Simulation summary

## Mg₂Si, (111) surface slab, approx. thickness 15 Å, Ca instead of the outermost Mg
LDA results
ionization potential: 0.91 eV

## B₂PSb (P3m1), (11-20) facet, slab thickness = 8.7 Å
revPBE results
ionization potential: 4.77 eV

## ZnCd₂SeTe₂ (Imm2), (010) facet, slab thickness = 6.5 Å
LDA results
ionization potential: 5.29 eV

## AlLiH₄ (P-43m), (110) facet, slab thickness = 14.2 Å
LDA results
ionization potential: 6.85 eV

## tetragonal BaO₂ (I4/mmm), (001) facet, slab thickness = 13.7 Å
HSE06@PBE results
ionization potential: 5.68 eV

## Pb₃S₂Se (C2/m), (100) facet, slab thickness = 19.3 Å
PBE results
ionization potential: 4.49 eV

## GaP, (110) film, about 10 Å thick, with As for the outermost P
PBEsol results
ionization potential: 5.01 eV

## beta-InSe (P6₃/mmc), 2D slab, 2L
WC results
ionization potential: 5.73 eV